Simulation summary

Calculations on CuTiSn2Se5 (space group Cmc21) with r²SCAN+rVV10 yield a heat of formation of -0.65 eV atom⁻¹.